Computed values

BaCoSeSO8 [Cm] | B3PW91 | onset of the high-absorption region (α ≥ 10/μm) 6.809 eV | optical reflectance for 589 nm light 5.958 % | refractive index at a wavelength of 589 nm 1.646 | extinction coefficient k at 589 nm 0.000 | refractive index at a wavelength of 193 nm 1.862 | extinction coefficient k at 193 nm 0.024
YIn7 [Fm-3m], point defect Tl_In (next to 10 In and 2 Y), on 1 of 28 sublattice sites | r²SCAN | near-Fermi-level density of states (DOS, window half-width ≈ 0.4 eV) 0.462 states/eV per atom
Nb2WMo [F-43m] | SevenNet-0 (machine-learned potential) | lowest Γ-point phonon frequency excluding acoustic modes (imaginary reported as negative) 90.16 cm⁻¹
ScTaN2 [P63/mmc] | PBEsol | near-Fermi-level density of states (DOS, window half-width ≈ 0.2 eV) 0.025 states/eV per atom
BaPdCu5P2 [P4/mmm], point defect V_P^0, 36-site supercell | r²SCAN | near-Fermi-level density of states (DOS, window half-width ≈ 0.4 eV) 0.313 states/eV per atom
Sc2NiCu6 [C2/m] | HSE06 | near-Fermi-level density of states (DOS, window half-width ≈ 0.2 eV) 0.306 states/eV per atom
CsRbH2Cl4 [I422] | HSE06 | Voigt–Reuss–Hill shear modulus 5.28 GPa | Hill Young's modulus EH 13.76 GPa | elastic tensor component C11 18.69 GPa | elastic tensor component C12 11.72 GPa | elastic tensor component C13 6.87 GPa | elastic tensor component C33 17.67 GPa
Mn3Ge [Pm-3m], point defect Au_Ge, on 1 of 8 sublattice sites | PBEsol | cell parameter a 3.596 Å | average of the 12 shortest interatomic distances from the doping site 2.570 Å | relative variation of the volume per atom 0.343 %
TaW4S9Te [R3m], neutral W vacancy (site 2 of 4), 45-atom cell | rev-vdW-DF2 | near-Fermi-level density of states (DOS, window half-width ≈ 0.4 eV) 0.231 states/eV per atom
TaMoSi2C4 [P3m1] | r²SCAN | cell parameter a 3.148 Å | c lattice constant 11.03 Å | calculated density 6.689 g/cc | mean nearest-neighbour distance 1.951 Å | shortest nearest-neighbor distance 1.901 Å
Hf2NbCN2 [I4mm], Zr substituting for Hf (next to 4 C and 2 N), 1 in 10 | r²SCAN | cell parameter a 3.200 Å | c lattice constant 13.63 Å | average of the 6 shortest interatomic distances from the doping site 2.294 Å | relative variation of the volume per atom 0.307 %
PdAg2 [I4/mmm], (001) facet, film thickness 11.8 Å | LDA | near-Fermi-level density of states (DOS, window half-width ≈ 0.2 eV) 0.360 states/eV per atom
Nb4O5 [P42/nmc], (001) surface, 4.8 Å film | SG4 (remark: doubtful: it includes the strain energy of another functional's geometry) | surface energy γ 2.16 J/m²
Nb5Mo4Ru [P4/mmm], (110) surface, 4.5 Å film | r²SCAN (remark: doubtful) | near-Fermi-level density of states (DOS, window half-width ≈ 0.2 eV) 1.335 states/eV per atom
Y5Sb3 [P6_3/mcm], point defect V_Y^0 (8-fold site), 32-site supercell, μ_Sb at the Sb-rich limit | r²SCAN | energy of formation -0.88 eV
La2IrPt3Ga4 [C222], point defect Si_Ga (site 3 of 3), on 1 of 12 sublattice sites | HSE06 | near-Fermi-level density of states (DOS, window half-width ≈ 0.4 eV) 0.441 states/eV per atom
Mg2Rh6C [Fm-3m], point defect B_C, on 1 of 4 sublattice sites | r²SCAN | cell parameter a 7.871 Å | average of the 6 shortest interatomic distances from the doping site 2.050 Å | relative variation of the volume per atom 0.377 %
MgCd2Zn3S6 [P31m], (10-10) facet, film thickness 11.7 Å | HSE06 | calculated minimum vertical band gap 3.364 eV
CaPtAs [P-6m2], (11-20) surface, 8.4 Å film | r²SCAN | mean nearest-neighbour distance 2.600 Å | slab thickness between the outermost nuclei 6.859 Å | shortest nearest-neighbor distance 2.389 Å
Hf5AgSn3 [P6_3/mcm], point defect Zr_Hf (7-fold site), on 1 of 20 sublattice sites | OFR2 | near-Fermi-level density of states (DOS, window half-width ≈ 0.4 eV) 0.695 states/eV per atom
CaBi2S4, sheet | HISS | calculated widest gap in the density of states around EF 2.561 eV | calculated energy gap between occupied and unoccupied states 2.561 eV
Sr2Au3Al6 [P31m], Ca substituting for Sr, 1 in 6 | AM05 | near-Fermi-level density of states (DOS, window half-width ≈ 0.4 eV) 0.415 states/eV per atom
ZrTa7C4 [P3m1] | r²SCAN | average volume per atom 14.2 Å³/atom
Mo2Ru5 [R-3m], (11-20) surface, 5.4 Å film | r²SCAN | near-Fermi-level density of states (DOS, window half-width ≈ 0.2 eV) 1.109 states/eV per atom
Al4CS4 [Cmc2_1] | PBEsol | average electron effective mass 0.32 m_e
CoNi2Te2 [Ibam], (110) facet, film thickness 10.3 Å | PBEsol | near-Fermi-level density of states (DOS, window half-width ≈ 0.2 eV) 0.751 states/eV per atom
PoHgSe2 [C2/m], 2D sheet, thickness 1 layer | MGGAC | direction-averaged hole mass mh (harmonic mean) 2.608 m_e
TaWO4 [Cm], 2D sheet, 2L | HSE06+D3(BJ) | calculated Eg 0.00 eV
Ba2Ir3O9 [I23], point defect Y_Ba, on 1 of 4 sublattice sites | optPBE-vdW | near-Fermi-level density of states (DOS, window half-width ≈ 0.4 eV) 0.698 states/eV per atom
BaSrMg2Bi4 [I4mm] | PBEsol+D3(BJ) | calculated Eg 0.00 eV
CuTi2Sb3 [P-4m2], point defect Sn_Sb (5-fold site), on 1 of 12 sublattice sites | HSE06 | near-Fermi-level density of states (DOS, window half-width ≈ 0.4 eV) 0.463 states/eV per atom
RuAl6Si2 [P-62m], (10-10) surface, 5.8 Å film | r2SCAN+SOC | surface energy γ 0.91 J/m²